First-principles data

| formula | space group | method | remark | energy of formation [eV per atom] |
|---|---|---|---|---|
| tetragonal ZnBa2 | I4/mmm, tetragonal | HSE | doubtful: it includes the strain energy of another functional's geometry | -0.13 |
| orthorhombic Fe3W | Cmcm, orthorhombic | RPA@PBEsol | doubtful: it includes the strain energy of another functional's geometry | 0.10 |